Simulation summary

| crystal | symmetry | system | theory | remark | (001) out-of-plane strain [%] |
|---|---|---|---|---|---|
| InGa₂P₃ | I-4m2 | (001)-plane biaxial strain: +1.5% | r²SCAN | - | -1.421 |
| MnFe2Ni | I4/mmm | +1% biaxial strain in the (001) plane | GGA-PBEsol | doubtful | -0.974 |
| CdAs2 | I4122 | -1% biaxial strain in the (001) plane | GGA-PBEsol | - | 0.835 |
| La₂TiNbGe₂ | P-4m2 | (001)-plane biaxial strain: +1% | r²SCAN | - | -1.076 |